Computed values

Task: estimate the GGA-PBEsol result for a neutral Mn_Mg center (next to 2 Ga and 10 Mg) in hexagonal Ga1 Mg14 Mn1 (P-6m2, #187) (48-atom supercell, elemental reference states).
Answer: formation energy E_f 1.04 eV

Q: What does BEEF-vdW give for a neutral H_i center in cubic Ba2 In1 O6 W1 (Fm-3m, #225) (30-atom supercell, elemental reference states) (remark: doubtful: it includes the strain energy of another functional's geometry)?
A: The formation energy E_f is 2.13 eV.

Q: What does r²SCAN give for a neutral Va_Ru center in tetragonal Co1 Ir4 Ru4 (I4/mmm, #139) (27-atom supercell, elemental reference states)?
A: The formation energy E_f is 1.97 eV.

Q: What does HSE give for a neutral Y vacancy (site 1 of 3) in Y5CN4 (R-3m) (30-atom cell, from the pure elements) (remark: doubtful: it includes the strain energy of another functional's geometry)?
A: The formation energy E_f is 10.07 eV.

Task: estimate the MACE-MPA-0+D3(BJ) (machine-learned potential) result for a neutral Li_i center in hexagonal Cl2 H1 La1 (P6_3/mmc, #194) (32-atom supercell, elemental reference states).
Answer: formation energy E_f -0.71 eV

Task: estimate the r²SCAN+D3(BJ) result for a neutral Va_Te center (site 2 of 7) in monoclinic Hf1 Se1 Te7 Zr3 (Pm, #6) (24-atom supercell, elemental reference states).
Answer: formation energy E_f 3.36 eV

Q: What does SevenNet-l3i5 (machine-learned potential) give for a neutral Va_O center in cubic Cd1 O1 (Pm-3n, #223) (supercell size: 24 atoms, chemical potential limit: Cd-rich)?
A: The formation energy E_f is 0.84 eV.

Task: estimate the r²SCAN result for a neutral Va_Si center (next to 2 Si, 4 Ta and 2 V) in monoclinic Si8 Ta2 Ti1 V1 (C2, #5) (36-atom supercell, elemental reference states).
Answer: formation energy E_f -0.87 eV

Q: What does PET-OMAD-S (machine-learned potential) give for a neutral Va_Zn center in monoclinic Ge1 In2 O6 Zn1 (C2/m, #12) (40-atom supercell, elemental reference states)?
A: The formation energy E_f is 5.02 eV.

Q: What does HSE give for a neutral Va_Al center (13-fold site) in orthorhombic Al3 Co1 (Cmcm, #63) (supercell size: 24 atoms, chemical potential limit: Co-rich) (remark: doubtful: it includes the strain energy of another functional's geometry)?
A: The formation energy E_f is 1.29 eV.

Q: What does r²SCAN give for a neutral Zn_i center in orthorhombic S5 Se1 Zn6 (C222, #21) (24-atom supercell, elemental reference states)?
A: The formation energy E_f is 3.61 eV.

Q: What does r²SCAN+SOC give for a neutral As_Mo center (site 3 of 3) in monoclinic As2 Mo3 P6 W1 (Cm, #8) (36-atom supercell, elemental reference states) (remark: doubtful: it includes the strain energy of another functional's geometry)?
A: The formation energy E_f is 4.08 eV.

Task: estimate the r²SCAN result for a neutral Va_Ga center (site 1 of 3) in trigonal Ga3 Y2 Zn1 (P3m1, #156) (24-atom supercell, elemental reference states).
Answer: formation energy E_f 1.51 eV

Q: What does GGA-PBEsol give for a neutral Va_Ge center in hexagonal Au1 Ge1 Hf4 N2 (P-6m2, #187) (32-atom supercell, elemental reference states) (remark: doubtful)?
A: The formation energy E_f is 2.35 eV.

Task: estimate the HSE result for a neutral Va_Cr center in cubic Cr4 Sc1 W1 (F-43m, #216) (24-atom supercell, elemental reference states) (remark: doubtful: it includes the strain energy of another functional's geometry).
Answer: formation energy E_f 2.74 eV

Task: estimate the r²SCAN result for a neutral Va_O center (6-fold site) in tetragonal Mg1 O6 Rh1 Sr2 (I4/m, #87) (30-atom supercell, elemental reference states) (remark: not the ground state; doubtful).
Answer: formation energy E_f 1.76 eV

Task: estimate the mBEEF result for a neutral Mg vacancy in MgTi2C (R-3m) (28-atom cell, from the pure elements) (remark: doubtful: it includes the strain energy of another functional's geometry).
Answer: formation energy E_f 1.55 eV

Q: What does HSE06+D3(BJ) give for a neutral Li interstitial in Hf2ZrNb2S10 (P3m1) (45-atom cell, from the pure elements) (remark: doubtful: it includes the strain energy of another functional's geometry)?
A: The formation energy E_f is -2.07 eV.

Q: What does PET-OMAD-S (machine-learned potential) give for a neutral S-on-Cu antisite in ZrCuGaS3 (Cmcm) (36-atom cell, from the pure elements)?
A: The formation energy E_f is 1.34 eV.

Task: estimate the PET-OMAD-S (machine-learned potential) result for a neutral Va_Y center in hexagonal Au1 Si1 Y1 (P6_3/mmc, #194) (24-atom supercell, elemental reference states).
Answer: formation energy E_f 4.05 eV

Q: What does r²SCAN give for a neutral Ga_Sc center (13-fold site) in hexagonal Ga2 Ni1 Sc6 (P-62m, #189) (27-atom supercell, elemental reference states)?
A: The formation energy E_f is 0.47 eV.

Task: estimate the r²SCAN result for a neutral Zn interstitial in Pd3ZnO6 (Cmmm) (40-atom cell, from the pure elements).
Answer: formation energy E_f 1.10 eV

Task: estimate the GGA-PBEsol result for a neutral Va_Y center (site 3 of 4) in monoclinic Al1 N8 Sc1 Y6 (P2/m, #10) (32-atom supercell, elemental reference states).
Answer: formation energy E_f 8.62 eV

Task: estimate the r²SCAN+SOC result for a neutral Va_Te center (next to 3 Mg and 1 Zn) in trigonal Mg1 Se2 Te1 Zn2 (P3m1, #156) (48-atom supercell, elemental reference states) (remark: doubtful: it includes the strain energy of another functional's geometry).
Answer: formation energy E_f 3.06 eV